Calculated properties

We ran HSE06 on the (010) surface of Sc$_{6}$SeS$_{5}$ [No. 12] (5.5-Å-thick slab) (remark: doubtful: it includes the strain energy of another functional's geometry) and found that its surface energy γ is 1.08 J/m². We ran rVV10 on a Sc substitutional on Te (Sc$_\text{Te}$) in β-GaTe (sublattice concentration 1/16) and found that its substitutional energy is 1.44 eV. When a Cu substitutional on Pd (Cu$_\text{Pd}$) (5-fold site) in La$_{2}$Pd$_{3}$InSi$_{4}$ [No. 115] (sublattice concentration 1/12) is calculated with HSE06, the electronic density of states near the Fermi level (within about 0.4 eV) is 0.255 states/eV per atom. We ran PBEsol on a Cd substitutional on Au (Cd$_\text{Au}$) (site 1 of 3) in Ni$_{3}$Au$_{5}$ [No. 65] (sublattice concentration 1/20) and found that its substitutional energy is -0.54 eV.